First-principles data

crystal; case; method; remark; lower principal in-plane strain from the bulk's lattice (positive if tensile) [%]; higher principal in-plane strain from the bulk's lattice (positive if tensile) [%]; energy gained by relaxing the in-plane lattice [meV per cation]
polar o-phase (Pca21) ZrO2 (101) film with 8 layers of metal ions and vacuum on both sides; c is the polar axis, no adsorbates, in-plane lattice allowed to relax, areas and surface polarity labels refer to the as-cut slab; r2SCAN+rVV10; "not checked against measurements; the film left that phase as it relaxed, and what it became depends on the search"; -0.84; 1.60; 8.9